First-principles data

GFN1-xTB (tight binding) predicts that Ti3NbCN3 (P4/mmm, No. 123) has a single-crystal elastic constant C44 of 112.7 GPa, a Poisson's ratio (Hill) of 0.283, a polycrystalline longitudinal sound velocity of 7.906 km/s, a shear sound speed (polycrystalline) of 4.347 km/s and a θD from elastic constants of 699.3 K.

MACE-MPA-0 (machine-learned potential) predicts that Fe4Pt5 (I4/mmm, No. 139) (remark: doubtful: the cell is unstable against strain in DFT) has a single-crystal elastic constant C44 of 122.0 GPa, a Poisson's ratio (Hill) of 0.313, a polycrystalline longitudinal sound velocity of 4.609 km/s, a shear sound speed (polycrystalline) of 2.404 km/s and a θD from elastic constants of 329.5 K.

PET-MAD-S 1.6 (machine-learned potential) predicts that Cd7Se3Te4 (R3m, No. 160) has a single-crystal elastic constant C44 of 10.95 GPa, a Poisson's ratio (Hill) of 0.355, a polycrystalline longitudinal sound velocity of 3.230 km/s, a shear sound speed (polycrystalline) of 1.531 km/s and a θD from elastic constants of 160.8 K.

PET-OMat-S (machine-learned potential) predicts that Ca3La2 (R-3m, No. 166) has a single-crystal elastic constant C44 of 7.20 GPa, a Poisson's ratio (Hill) of 0.303, a polycrystalline longitudinal sound velocity of 3.137 km/s, a shear sound speed (polycrystalline) of 1.667 km/s and a θD from elastic constants of 161.9 K.